Computed values

Compound; Symmetry; Case; Theory; Median free path of the heat carriers [nm]; Median vg (heat carriers) [km/s]; Median relaxation time of heat-carrying phonons [ps]
orthorhombic Mn3Pd5; Cmmm, #65; 300 K; r²SCAN; 12; 2.4; 5.0
triclinic NiGa(BO3)2; P-1, #2; 300 K; r²SCAN+U; 35; 4.3; 7.2
tetragonal AgCuAl2Te4; I-4, #82; 300 K; r²SCAN+rVV10; 120; 1.8; 61
tetragonal MnSnO4; I-4m2, #119; 600 K; r²SCAN+U; 16; 3.3; 3.9
monoclinic Sr2ScSbO6; P2_1/c, #14; 600 K; r²SCAN; 6.8; 3.0; 2.1
monoclinic gadolinium orthosilicate; P2_1/c, #14; 600 K; r²SCAN; 3.3; 2.4; 1.1
rhombohedral InCrF6; R-3, #148; 600 K; r²SCAN+U; 12; 3.0; 3.9
trigonal NiMn2O6; P-31m, #162; 300 K; r²SCAN+U; 35; 3.9; 7.7
tetragonal Ba2Nb5O9; P4/mmm, #123; 600 K; r²SCAN; 10; 3.1; 3.8
monoclinic InAl2P3; Cc, #9; 300 K; r²SCAN; 540; 3.3; 140
Na3Sr2TaO6; C2/m; at 300 K; r²SCAN; 48; 3.2; 15
rhombohedral mercury(II) orthoborate; R-3c, #167; 300 K; r²SCAN+rVV10; 19; 1.4; 12